With B2GP-PLYP-D3(BJ)//ωB97X-D3(BJ), we obtain for the gas-phase dissociative electron attachment e⁻ + ZnEt(vinyl) → ZnEt⁻ + C2H3 (remark: not checked against measurements) a thermochemical threshold at 0 K of 2.65 eV.
With r²SCAN+rVV10//rev-vdW-DF2, we obtain for the reaction Mo(N(CH3)2)4* + H* → Mo(N(CH3)2)3* + HN(CH3)2* on Mo/N-terminated β-Mo2N(001) (remark: this method puts whole depositions too far uphill; may include the slab's own magnetism) a reaction energy at infinite separation of the adsorbed species of -1.07 eV.
Calculations on the reaction WF6 → WF5* + F* at a full inhibitor layer of bis(dimethylamino)dimethylsilane (bound by SiMe2(NMe2)2 + H* → SiC4H12N* + C2H7N; 1.8 per nm²), less one molecule per cell, on a-Al$_2$O$_3$ with a surface OH coverage of 7.2 per nm² (1.11 nm² cell, gas at 10 Pa) with transition-state theory on optB88-vdW//r²SCAN+rVV10 (remark: not checked against measurements; from a constrained structure, not a true saddle; one patch of a glass that a learned potential made; other bonds change too; the product can fall back, so it assumes a further step that takes 1 s; the slab has a lower form; the top may be a constrained point on the way into the layer; with estimated vibrations) yield a log10 of the net turnover frequency in s⁻¹ at 250 °C, neglecting competing reactions of 1.3, a log10 of the net turnover frequency in s⁻¹ at 400 °C, neglecting competing reactions of 0.0 and a log10 of the net turnover frequency in s⁻¹ at 550 °C, neglecting competing reactions of -2.3.
With r²SCAN ΔSCF on r²SCAN+rVV10 geometries, we obtain for an O atom (in C5HF6O2; bonded to C) of reacted hexafluoroacetylacetone (enol) (split into C5HF6O2 (on Si) and H (on O)) on dehydrated a-SiO$_2$ (strained, exposed Si sites, 1.4 free OH nm⁻²) (coverage 0.69 per nm²) (remark: not checked against measurements; one small patch, and a learned potential made the glass; the surface is metastable, as it has a lower form; other products may be lower) a core-level O 1s binding-energy shift (relative to O bonded to C in gaseous Hhfac) of -1.05 eV, an initial-state part of the O 1s shift (relative to O bonded to C in gaseous Hhfac) of -0.33 eV and a final-state (screening) part of the O 1s shift (relative to O bonded to C in gaseous Hhfac) of -0.72 eV.
With DFT (r2SCAN), we obtain for wurtzite GaN alloyed with Gd at 33.3% of the cation sites (stress-free, one quasi-random Ga32Gd16N48 cell, lowest unconstrained path found for polarization reversal in 48 formula units) (remark: not checked against measurements) a polarization switching barrier of 43.6 meV per formula unit.
With DFT (r2SCAN), we obtain for an O atom (bonded to 1 In and 2 Ga; 3.88 Å from the defect) at interstitial H (charge +1; as a hydroxyl; nearest metals In at 2.6 Å, In at 2.7 Å, In at 2.7 Å, Zn at 2.8 Å and Ga at 3.2 Å) in amorphous InGaZnO_x (In/Ga/Zn molar ratio 2/1/1) (remark: such values missed their lab check; a learned potential made the glass) a ¹⁷O NMR quadrupolar coupling parameter C_Q of 5.24 MHz and an EFG tensor asymmetry of 0.61.
With r²SCAN+rVV10, we obtain for Sc-substituted polar orthorhombic ZrO$_2$ with Sc on 6.25% of cation sites and 1.56% of the O sites vacant to compensate it ((111) film at +2% biaxial strain, one quasi-random Zr30Sc2O63 cell) an average Bader charge of Sc of 2.12 e, an average Bader charge of Zr of 2.69 e and an average Bader charge of O of -1.35 e.
With hybrid DFT (HSE06), we obtain for a Si atom (bonded to 1 O at 1.66 Å and 3 Si at 2.37 to 2.61 Å; 1.4 Å from the defect's centre; 0.9 Å into the Si from the interface) at an O vacancy (charge 0; 0.4 Å into the Si from the interface) in a stack of structural model 3 of SiO$_2$ on (001)-oriented Si (remark: one small model of the interface) an IAO-derived net atomic charge q(Si) in the ground state of 0.57 e.
With PBE0-D3(BJ)//ωB97X-D3(BJ), we obtain for the gas-phase dissociative ionization e⁻ + iPrNH2 → NHiPr⁺ (rearranged) + H + 2 e⁻ (parent molecule: isopropylamine) a thermochemical threshold at 0 K of 8.93 eV.
With r²SCAN+rVV10, we obtain for the reaction Si-O + H2 → Si-H + H-O of one molecule with one Si-O bond in non-crystalline Si$_2$N$_2$O (at one 1.65 Å bond picked as typical, with the attacked Si bonded to 1 O and 3 N, and the leaving O to 2 Si at an angle of 115° to the bond) (remark: this method missed its lab check on reaction energies; a learned potential made the glass; other bonds change too) a Gibbs free energy of reaction at 25 °C with each gas at 1 bar of 2.76 eV, a Gibbs free energy of reaction at 400 °C with each gas at 1 bar of 3.26 eV and a Gibbs free energy of reaction at 900 °C with each gas at 1 bar of 3.93 eV.
Calculations on Si-O bond breaking (Hf silicate cluster: Si(OH)$_3$-OHf(OH)$_3$, attacking species: H2O, assisting species: H$_3$PO$_4$, solvent: water) (3 further explicit waters, etchant at 1 mol/L, associative path) with ωB97M-V/C-PCM//B3LYP-D4 (remark: this method missed its lab check; in ωB97M-V/SMD it lies below a neighboring minimum, so is no barrier from that side; includes the metal's uptake of water; the metal may hold too few waters; forms with a further bridge, which can be much lower, were left out) yield a free energy of the third transition state (Si-O bond breaking) with respect to the isolated reactants at 25 °C of -11.9 kJ/mol.
Calculations on an ordered monolayer of the alkyne C10H18 (R-C≡CH → RCC* + ½ H2, R = octyl) on bare Cu(100) (5.26 molecules per nm², 2 per cell) with BEEF-vdW on rev-vdW-DF2 geometries (remark: not checked against measurements) yield a monolayer formation energy per molecule from the uncoated substrate and the vapor (negative values favorable) of -1.04 eV and a work function Φ of the uncoated substrate of 4.74 eV.